formula	symmetry	case	method	result
orthorhombic Mg3Se2S	Immm	-	r²SCAN+rVV10	cell volume per atom 19.4 Å^3/atom
tetragonal Sr2BeSb2	P42/mcm	-	r²SCAN+rVV10	ΔHf -0.88 eV atom⁻¹
hexagonal LiBC	P63/mmc	-	G₀W₀@r²SCAN	calculated Eg^dir (G0W0+SOC) 2.05 eV; smallest vertical gap minus band gap by single-shot GW including spin-orbit effects 0.34 eV
InGa6TcSi8O28	P1	-	DFT (r2SCAN)	ΔHf -2.48 eV atom⁻¹
GaAl2Te3	Cmc21	(001) surface	r²SCAN+D4	surface formation energy 0.10 J/m^2
hexagonal Ta3Ga2N2	P-6m2	(0001) slab, slab: large	DFT (r2SCAN)	E_ads(H) from r2SCAN -0.64 eV
monoclinic CuNi40IrTe32	Pm	-	DFT (r2SCAN)	energy relative to competing phases 22 meV/atom; electronic DOS g(EF) 0.59 per eV per atom
monoclinic KPtGa2	P21/c	-	r²SCAN+rVV10	calculated bandgap energy 0.00 eV